Simulation summary

compound, space group, system, theory, remark, result
Mn3Co3Ga2, Pmmm, -, r2SCAN meta-GGA, -, enthalpy of formation -0.2 eV atom⁻¹
MgZnGe2As4, No. 82, (110) face, r2SCAN+rVV10, -, γ_surf 0.8 J/m^2
Cu2MgSiSe2S2, No. 31, -, r2SCAN+rVV10, -, bulk modulus K 75 GPa
Sc3Mg2Pd3, No. 123, (104) face, r2SCAN meta-GGA, -, work function 3.7 eV
La2In3Sn3, No. 99, -, r2SCAN meta-GGA, -, bulk modulus K 51 GPa
Zn2VN3, No. 36, -, r2SCAN meta-GGA, -, "LTC in the direction of easiest heat flow at 300 K from the phonon Boltzmann equation at the r2SCAN level 28.62 W m⁻¹ K⁻¹; isotope-pure κ_ph at T = 300 K, averaged over directions (BTE, r2SCAN) 28.55 W m⁻¹ K⁻¹; fractional four-phonon contribution to the inverse lifetime of heat-carrying phonons at 300 K from Boltzmann transport theory at the r2SCAN level 6.3 %; phonon mean-free-path at a normalised accumulated thermal conductivity of 0.5 at 300 K (Peierls–Boltzmann equation, r²SCAN) 287.0 nm; a-axis lattice thermal conductivity at 300 K (r2SCAN, phonon BTE) 27.15 W m⁻¹ K⁻¹; κ_ph(300 K) parallel to b from the Peierls–Boltzmann equation at the r²SCAN level 26.92 W m⁻¹ K⁻¹"
HoFe2Al, No. 166, -, r2SCAN meta-GGA, 4f moments left out, maximum local moment m_max 2.44 Bohr magnetons; μ_0M 0.00 T; spin polarization ratio at the Fermi energy (absolute value) 0.00 %; E(lowest non-FM order) − E(FM) -32 meV per magnetic atom
MgCd4Te5, I-4m2, -, HSE06 hybrid DFT, -, computed direct gap E_g^dir 1.79 eV; density 5.28 g/cm^3; signed distance to the hull of all other phases (positive above) 2 meV atom⁻¹
Ag2CdZn3In2S8, P1, -, r2SCAN meta-GGA, -, density 4.63 g/cm^3; signed distance to the hull of all other phases (positive above) 13 meV atom⁻¹; cohesive energy 3.22 eV atom⁻¹
ZnIn2SnO6, No. 146, -, r2SCAN+rVV10, -, bulk modulus K 172 GPa
indium(III) antimonide-IV, No. 63, -, "Meep, on r2SCAN+rVV10", -, extinction ratio of the wire-grid polarizer at 193 nm 8.9 dB; wire grid polariser transmission at 193 nm 27 %
α-sodium trioxovanadate(V), -, -, r2SCAN meta-GGA, -, "a-axis lattice thermal conductivity at 300 K (r2SCAN, phonon BTE) 1.24 W m⁻¹ K⁻¹; κ_ph(300 K) parallel to b from the Peierls–Boltzmann equation at the r²SCAN level 0.98 W m⁻¹ K⁻¹; c-axis κ_lat at 300 K from first-principles Boltzmann transport (r²SCAN) 2.65 W m⁻¹ K⁻¹; phonon mean-free-path at a normalised accumulated thermal conductivity of 0.5 at 300 K (Peierls–Boltzmann equation, r²SCAN) 2.8 nm; isotope-pure κ_ph at T = 300 K, averaged over directions (BTE, r2SCAN) 1.55 W m⁻¹ K⁻¹; fractional four-phonon contribution to the inverse lifetime of heat-carrying phonons at 300 K from Boltzmann transport theory at the r2SCAN level 35.4 %"
SrZn2Sb2, No. 164, (10-12) face, r2SCAN meta-GGA, -, γ_surf 0.5 J/m^2
γ-lithium metaborate, -, -, Boltzmann equation in r2SCAN+rVV10, -, coherence fraction κ_C/(κ_P + κ_C) at 300 K from r2SCAN BTE calculations 1.00 %; max/min LTC anisotropy at 300 K (DFT-r2SCAN + BTE) 1.10; smallest eigenvalue of the κ_L tensor at 300 K (r2SCAN-BTE) 36.10 W m⁻¹ K⁻¹; average relative linewidth ⟨Γ/ω⟩ at 300 K from the r2SCAN phonon Boltzmann equation 0.80 %; isotropically averaged lattice contribution to the thermal conductivity at 300 K (vdW-corrected r2SCAN) 37.0 W m⁻¹ K⁻¹
beta-FeMoO4, C2/m, -, r2SCAN+U+rVV10, -, average volume per atom 14 Å³/atom
Cu2Al3, P-3m1, -, "r2SCAN, quasi-harmonic to first order", -, α_V/3 at 300 K (r2SCAN) 14.1 ppm/K; average linear thermal expansion coefficient from 300 to 1000 K calculated with r2SCAN 15.2 ppm/K; mode-averaged Grüneisen parameter at 300 K calculated with the r²SCAN functional 1.86; r2SCAN thermal pressure coefficient at 300 K 4.78 MPa/K
GeIBr, No. 156, -, "a calculation of effective masses (r2SCAN on HSE06+D3's structure, without spin-orbit coupling)", -, ⟨m_h*⟩ 1.20 m_e; m_h* along the lightest direction 1.06 m_e; highest hole effective mass in any crystal direction 1.29 m_e; hole density-of-states effective mass 4.54 m_e; splitting between the top two valence bands at the VBM 1.00 eV; minimum energy spacing between the highest and second-highest valence bands near the band edge 0.88 eV
FeCo4, I4/m, (100) surface, r2SCAN meta-GGA, -, γ_surf 2.8 J/m^2
Sc2TeS2, No. 71, temperature: 300, DFT (PBEsol), -, "largest principal value of the PBEsol BTE lattice thermal conductivity tensor at 300 K 5.93 W m⁻¹ K⁻¹; average κ_L at 300 K without isotope scattering (PBEsol, phonon BTE) 4.74 W m⁻¹ K⁻¹; PBEsol-BTE ratio of four-phonon to total scattering for heat-transporting modes at T = 300 K 24.6 %; phonon mean free path at 50% cumulative lattice thermal conductivity at 300 K (BTE, PBEsol) 17.4 nm; κ_lat (a axis, 300 K, PBEsol BTE) 5.08 W m⁻¹ K⁻¹; b-axis lattice thermal conductivity κ_lat at 300 K (PBEsol, phonon BTE) 5.93 W m⁻¹ K⁻¹"
Ba2TiOF6, No. 9, element: O, BSE on r2SCAN, -, BSE depth of the lowest-energy O K-edge XAS peak below the CBM 4.3 eV; O K-edge linear dichroism 4.22 Mb
Rb2AlH2F3, No. 65, -, "an optimally tuned hybrid (PBE-based, with a spin-orbit correction)", -, computed direct–fundamental bandgap difference (optimally tuned hybrid functional) 0.00 eV
YAlGeO5, No. 55, -, r2SCAN meta-GGA, -, modulus of elasticity in shear 110 GPa; modulus of elasticity in tension 279 GPa
SiBrCl2, No. 12, -, HSE06 hybrid DFT, -, enthalpy of formation -1.1 eV atom⁻¹
Cd3BeSe4, P-43m, -, HSE06 hybrid DFT, -, computed direct gap E_g^dir 2.12 eV
Bi6WO12, No. 148, -, HSE06 hybrid DFT, -, enthalpy of formation -1.4 eV atom⁻¹
Sr6CdZr(BO3)6, No. 148, -, HSE06 hybrid DFT, -, computed direct gap E_g^dir 5.86 eV; density 4.39 g/cm^3; signed distance to the hull of all other phases (positive above) 4 meV atom⁻¹
ScV3O9, No. 11, -, Boltzmann equation in r2SCAN, -, "coherence fraction κ_C/(κ_P + κ_C) at 300 K from r2SCAN BTE calculations 13.64 %; lattice thermal conductivity anisotropy κ_max/κ_min at 300 K (r2SCAN) 1.23; lattice thermal conductivity along the least conductive direction at 300 K (r2SCAN) 3.62 W m⁻¹ K⁻¹; mean phonon Γ/ω (r2SCAN, 300 K) 2.2 %; Tr(κ_L)/3 at 300 K from DFT (r2SCAN) and the Boltzmann transport equation 4.03 W m⁻¹ K⁻¹"
Hg5TeSe4, No. 156, -, r2SCAN+rVV10, -, net spin moment 0.0 Bohr magnetons per atom
Ca3GaN3, P63/m, -, DD-RSH-CAM with spin-orbit coupling, -, computed bandgap 2.2 eV
Al2BP3O12, No. 176, (10-12) face, r2SCAN meta-GGA, -, γ_surf 1.1 J/m^2
MgZn2Te3, No. 44, -, r2SCAN+rVV10, -, LTC in the direction of easiest heat flow at 300 K from the phonon Boltzmann equation at the r2SCAN level 14.38 W m⁻¹ K⁻¹
CaFe2O4-type strontium yttrium oxide, -, -, r2SCAN meta-GGA, -, LTC in the direction of easiest heat flow at 300 K from the phonon Boltzmann equation at the r2SCAN level 7.17 W m⁻¹ K⁻¹